We ran PET-OMat-S (machine-learned potential) on Al$_{5}$NP$_{3}$As (Imm2) and found that its wavenumber of the lowest-lying optical phonon at the Brillouin zone centre (negative if imaginary) is 81.82 cm^-1.

When a 2D sheet of NbSe$_{2}$ (both in-plane lattice constants changed by +1.2%) is calculated with MACE-MPA-0 (machine-learned potential), the wavenumber of the lowest-lying optical phonon at the Brillouin zone centre (negative if imaginary) is 109.2 cm^-1.

When ScTaO$_{4}$ (Cmc2$_{1}$) is calculated with MACE-MPA-0 (machine-learned potential), the wavenumber of the lowest-lying optical phonon at the Brillouin zone centre (negative if imaginary) is 60.93 cm^-1.

We ran MACE-MPA-0 (machine-learned potential) on CuBiSCl2 (Cmcm) (-2% uniaxial strain along [010]) and found that its wavenumber of the lowest-lying optical phonon at the Brillouin zone centre (negative if imaginary) is -46.42 cm^-1.

We ran PET-MAD-S 1.6 (machine-learned potential) on AgCuSn$_{2}$ (Pmm2) and found that its wavenumber of the lowest-lying optical phonon at the Brillouin zone centre (negative if imaginary) is 31.29 cm^-1.

When rutile SnO$_{2}$ (P = 4 GPa) is calculated with DFT-PBEsol, the wavenumber of the lowest-lying optical phonon at the Brillouin zone centre (negative if imaginary) is 84.01 cm^-1.

We ran SevenNet-0 (machine-learned potential) on Li$_{3}$LaPAs (P3m1) and found that its wavenumber of the lowest-lying optical phonon at the Brillouin zone centre (negative if imaginary) is 93.04 cm^-1.

When ordered Ga$_{0.5}$In$_{0.5}$As$_{0.5}$Sb$_{0.5}$ (R3m) is calculated with vdW-DF-cx, the wavenumber of the lowest-lying optical phonon at the Brillouin zone centre (negative if imaginary) is 39.97 cm^-1.